First-principles data

When a Ge atom (in GeH; bonded to H, and to 3 Pd of the surface) of reacted GeH4 (split into GeH (on Pd) and 3 × H (on Pd)) on clean Pd(111) (0.95 nm⁻² coverage) is calculated with r²SCAN+rVV10 (remark: other products may be lower), the bond length Ge-H is 1.54 Å, the bond length Ge-Pd (to the surface) is 2.34 Å and the height above the adsorbate-free surface's top heavy atom is 1.8 Å.